{"compound": "CH4 adsorbed on Al-terminated RuAl(100)", "method": "rev-vdW-DF2", "remark": "this method missed its lab check on binding energies", "harmonic Gibbs free energy of adsorption at 10 Pa and 200 °C [eV]": 0.67, "harmonic Gibbs free energy of adsorption at 10 Pa and 300 °C [eV]": 0.82, "harmonic Gibbs free energy of adsorption at 10 Pa and 400 °C [eV]": 0.96}
{"compound": "Ir(acac)3 adsorbed on Ir(111)", "system": "acac: acetylacetonate", "method": "r2SCAN+rVV10//rev-vdW-DF2", "remark": "the same calculation in rev-vdW-DF2 missed its lab check on binding energies", "harmonic Gibbs free energy of adsorption at 10 Pa and 200 °C [eV]": -1.28, "harmonic Gibbs free energy of adsorption at 10 Pa and 300 °C [eV]": -0.90, "harmonic Gibbs free energy of adsorption at 10 Pa and 400 °C [eV]": -0.51}
{"compound": "atomic I adsorbed on Ni-terminated δ-Ni2Si(100) (axes b < a < c)", "method": "rev-vdW-DF2", "remark": "this method missed its lab check on binding energies", "harmonic Gibbs free energy of adsorption at 10 Pa and 200 °C [eV]": -2.11, "harmonic Gibbs free energy of adsorption at 10 Pa and 300 °C [eV]": -1.90, "harmonic Gibbs free energy of adsorption at 10 Pa and 400 °C [eV]": -1.70}
{"compound": "RuCp2 adsorbed on Ru(10-15)", "method": "optB88-vdW//rev-vdW-DF2", "remark": "the same calculation in rev-vdW-DF2 missed its lab check on binding energies; some starts fell apart, so it may be short-lived", "harmonic Gibbs free energy of adsorption at 10 Pa and 200 °C [eV]": -2.20, "harmonic Gibbs free energy of adsorption at 10 Pa and 300 °C [eV]": -1.94, "harmonic Gibbs free energy of adsorption at 10 Pa and 400 °C [eV]": -1.69}
{"compound": "CH3CCH on the (110) surface of molybdenum", "method": "rev-vdW-DF2", "remark": "this method missed its lab check on binding energies", "harmonic Gibbs free energy of adsorption at 10 Pa and 200 °C [eV]": -2.72, "harmonic Gibbs free energy of adsorption at 10 Pa and 300 °C [eV]": -2.45, "harmonic Gibbs free energy of adsorption at 10 Pa and 400 °C [eV]": -2.18}
{"compound": "NH3 adsorbed on an aluminum-terminated γ-TiAl(110) slab", "method": "optB88-vdW//rev-vdW-DF2", "remark": "the same calculation in rev-vdW-DF2 missed its lab check on binding energies", "harmonic Gibbs free energy of adsorption at 10 Pa and 200 °C [eV]": 0.22, "harmonic Gibbs free energy of adsorption at 10 Pa and 300 °C [eV]": 0.43, "harmonic Gibbs free energy of adsorption at 10 Pa and 400 °C [eV]": 0.64}
{"compound": "HCl adsorbed on Ni/Si-terminated NiSi(010) (axes b < a < c)", "method": "rev-vdW-DF2", "remark": "this method missed its lab check on binding energies", "harmonic Gibbs free energy of adsorption at 10 Pa and 200 °C [eV]": 0.71, "harmonic Gibbs free energy of adsorption at 10 Pa and 300 °C [eV]": 0.90, "harmonic Gibbs free energy of adsorption at 10 Pa and 400 °C [eV]": 1.09}
{"compound": "Si2H6/HfSi(210) (Si termination, lattice parameters b < c < a)", "method": "optB88-vdW//rev-vdW-DF2", "remark": "the same calculation in rev-vdW-DF2 missed its lab check on binding energies", "harmonic Gibbs free energy of adsorption at 10 Pa and 200 °C [eV]": -0.31, "harmonic Gibbs free energy of adsorption at 10 Pa and 300 °C [eV]": -0.04, "harmonic Gibbs free energy of adsorption at 10 Pa and 400 °C [eV]": 0.23}